Simulation summary

At the PBE0-D3(BJ)//ωB97X-D3(BJ) level, the gas-phase ligand exchange WH2Cp2 + SiH2I2 → WHCp2I + SiH3I (remark: not checked against measurements; part of the path wasn't followed, so the barrier may be higher) shows a ΔH‡ (298 K, singlet path, vs. separated reactants) of 95.0 kJ/mol. According to r²SCAN-D4//ωB97X-D3(BJ), the homogeneous gas reaction in which Co(CH₂CHCH₂)(CO)₃ and SiH₂I₂ swap ligands to yield CoI(CO)₃ and SiH₂ICH₂CHCH₂ (remark: not checked against measurements) has a 298 K activation enthalpy for the triplet channel measured from the separated-reactant asymptote of 172.2 kJ/mol. According to ωB97M-V//ωB97X-D3(BJ), the homogeneous gas-phase step Rh(Me-amd)(CO)₂ + CH₃ ⟶ Rh(CH₃NC(CH₃)NCH₂)(CO)₂ + CH₄, with Me-amd = N,N'-dimethylacetamidinate (Me-amd: N,N'-dimethylacetamidinate) (remark: this method missed its lab check on activation energies) has a Δ‡H at 298 K (doublet PES, referenced to separated reactants) of 31.6 kJ/mol. According to r²SCAN-D4//ωB97X-D3(BJ), the gas-phase protolysis SiCl(OH)3 + H2O → Si(OH)4 + HCl (remark: the same calculation in ωB97M-V missed its lab check on activation energies; part of the path wasn't followed, so the barrier may be higher) has a ΔH‡ (298 K, singlet path, vs. separated reactants) of 43.4 kJ/mol. According to ωB97M-V//ωB97X-D3(BJ), the gas-phase ligand exchange WF6 + GeH4 → WHF5 + GeH3F (remark: not checked against measurements) has a ΔH‡ (298 K, singlet path, vs. separated reactants) of 138.5 kJ/mol. According to CCSD(T)//ωB97X-D3(BJ), the reaction of Ru(OH)₂F₃ with H₂O to form Ru(OH)₃F₂ and HF in the gas phase (remark: the same calculation in ωB97M-V missed its lab check on activation energies; its basis overbinds saddles with such heavy atoms, so the barrier is probably too low) has a Δ‡H at 298 K (doublet PES, referenced to separated reactants) of -2.0 kJ/mol. According to ωB97M-V//ωB97X-D3(BJ), the gas-phase silylation Sc(acac)3 + SiH4 → Sc(SiH3)(acac)2 + Hacac (Hacac: acetylacetone (enol), acac: acetylacetonate) (remark: not checked against measurements; the saddle lies below the separated products) has a ΔH‡ (298 K, singlet path, vs. separated reactants) of 206.5 kJ/mol. At the PW6B95-D3(BJ)//ωB97X-D3(BJ) level, the oxidative addition of Si₂H₆ to Rh(hfac)(CO)₂ in the gas phase, giving Rh(SiH₃)₂(hfac)(CO)₂ (hfac: hexafluoroacetylacetonate) (remark: the same calculation in ωB97M-V missed its lab check on activation energies) shows a ΔH‡ (298 K, singlet path, vs. separated reactants) of 66.7 kJ/mol. According to PBE0-D3(BJ)//ωB97X-D3(BJ), MoO₂I₂ + SiH₂Cl₂ → MoO₂(SiHCl₂)I + HI (silylation, gas phase) (remark: not checked against measurements) has a ΔH‡ (298 K, singlet path, vs. separated reactants) of 141.9 kJ/mol. At the PBE0-D3(BJ)//ωB97X-D3(BJ) level, the gas-phase abstraction Ir(EtCp)(CO)2 + NH2 → Ir(cyclo[C(CHCH3)CHCHCHCH])(CO)2 + NH3 (remark: the same calculation in ωB97M-V missed its lab check on activation energies) shows a Δ‡H at 298 K (doublet PES, referenced to separated reactants) of 1.9 kJ/mol. According to ωB97M-V//ωB97X-D3(BJ), the gas-phase silylation Co(CH2CHCH2)(CO)3 + Si2Cl6 → Co(SiCl3)(CO)3 + SiCl3CH2CHCH2 (remark: not checked against measurements; part of the path wasn't followed, so the barrier may be higher) has a ΔH‡ (298 K, singlet path, vs. separated reactants) of 147.6 kJ/mol. According to ωB97M-V//ωB97X-D3(BJ), the reaction of Si(OCH₃)₄ with N₂H₄ to form Si(NHNH₂)(OCH₃)₃ and CH₃OH in the gas phase (remark: this method missed its lab check on activation energies) has a ΔH‡ (298 K, singlet path, vs. separated reactants) of 103.7 kJ/mol. According to r²SCAN-D4//ωB97X-D3(BJ), the gas-phase ligand exchange SiH3N(CH3)2 + SiCl(CH3)3 → SiH2ClN(CH3)2 + SiH(CH3)3 (remark: not checked against measurements) has a ΔH‡ (298 K, singlet path, vs. separated reactants) of 149.0 kJ/mol. At the ωB97M-V//ωB97X-D3(BJ) level, the oxidative addition of NH₃ to Ir(hfac)(CO)₂ in the gas phase, giving IrH(hfac)(NH₂)(CO)₂ (hfac: hexafluoroacetylacetonate) (remark: this method missed its lab check on activation energies) shows a ΔH‡ (298 K, singlet path, vs. separated reactants) of 137.1 kJ/mol. According to PBE0-D3(BJ)//ωB97X-D3(BJ), the reaction of TiI₄ with CH₃CH₂OH to form Ti(CH₃CH₂O)I₃ and HI in the gas phase (remark: the same calculation in ωB97M-V missed its lab check on activation energies) has a ΔH‡ (298 K, singlet path, vs. separated reactants) of 10.0 kJ/mol. At the PBE0-D3(BJ)//ωB97X-D3(BJ) level, the gas-phase protolysis Ti(NH2)3F + NH3 → Ti(NH2)4 + HF (remark: the same calculation in ωB97M-V missed its lab check on activation energies; the saddle lies below the separated products) shows a ΔH‡ (298 K, singlet path, vs. separated reactants) of 66.1 kJ/mol.